First-principles data

Calculations on ordered Sn0.5Ge0.5S0.25Se0.75 (R3m, no. 160) (-0.75% uniaxial deformation along [11-20]) with PBEsol (remark: doubtful: it relaxed to a cell whose proportions differ from the given one's by over 8%) yield a V/N of 23 Å³/atom.
Calculations on VNbMgO2F8 (Cm, no. 8) (+3.6% uniaxial deformation along [100]) with HSE06+D3(BJ) yield a minimum optical phonon frequency ω_min at the Γ point (imaginary modes negative) of 52.69 cm-1.
Calculations on intermetallic OsGaAl (I4mm, no. 107) with WC (remark: doubtful: it includes the strain energy of another functional's geometry) yield an enthalpy of formation of -0.4 eV per atom.
With r2SCAN+SOC, we obtain for intermetallic Ta8Cd (I4/mmm, no. 139) a V/N of 18 Å³/atom.
With HSE06, we obtain for TiCuZnGe (titanium copper zinc germanide) (Pmmm, no. 47) a minimum optical phonon frequency ω_min at the Γ point (imaginary modes negative) of 124.2 cm-1.
With PBEsol+D3(BJ), we obtain for Ba3Zn2P4 (barium zinc phosphide) (C2/m, no. 12) (remark: doubtful: it includes the strain energy of another functional's geometry) an enthalpy of formation of -0.9 eV per atom.
Calculations on MoWSiN (Pmm2, no. 25) with r²SCAN yield an enthalpy of formation of -0.1 eV per atom.
Calculations on ordered W0.75Mo0.25S0.75Se1.25 (P3m1, no. 156) (external pressure of 3 GPa) with HSE06+D3(BJ) yield a calculated E_gap of 0.7 eV.
Calculations on ordered SrRu2Si1.5Ge0.5 (Amm2, no. 38) with HISS yield a V/N of 18 Å³/atom.
With WC, we obtain for ordered In0.5Ga0.5P0.5Sb0.5 (R3m, no. 160) (remark: doubtful: it includes the strain energy of another functional's geometry) an enthalpy of formation of 0.0 eV per atom.
With HSE06+D3(BJ), we obtain for TaVCSe2 (P3m1, no. 156) an incompressibility of 99 GPa.
With HSE06+D3(BJ), we obtain for ZrSHCl (R3m, no. 160) a C13 of 9.97 GPa, a C33 of 57.85 GPa, a C44 of 13.26 GPa and a Voigt-Reuss-Hill Poisson ratio ν_VRH of 0.240.
Calculations on In5GaAs6 (indium gallium arsenide) (P3m1, no. 156) with PBEsol yield a V/N of 27 Å³/atom.
With MEAM (force field), we obtain for intermetallic VPd7 (I4/mmm, no. 139) an incompressibility of 208 GPa.
Calculations on GaAl2Ge (gallium aluminum germanide) (R3m, no. 160) with r²SCAN yield a calculated E_gap of 0.0 eV.
Calculations on Cs2MoCl4Br2 (I4/mmm) with LDA yield a calculated E_gap of 0.0 eV.